Simulation summary

oxygen interstitial defect in amorphous In-Ga-Zn oxide of metal composition In:Ga:Zn = 1:1:2 by DD-PBE0 (remark: a learned potential made the glass; not checked against measurements; it may sooner change its charge at some sites; a lower hop is often missed) → standard deviation over sites of the lowest single-hop barrier (charge -2, the spare oxide ion moves on) 0.39 eV
clean Mo(110) surface after addition of 4.8 Cl/nm², recoil ejection of Cl from the surface, 0.84 nm² slab at 0 K, Cl launched along the outward normal from 0.01 Å below the top atom, 3 bonds to substrate Mo by r2SCAN meta-GGA (remark: this method missed its lab check on differences between elements' cohesive energies) → unrelaxed binding energy of Cl (cost of removal as a neutral atom, all atoms fixed) 4.49 eV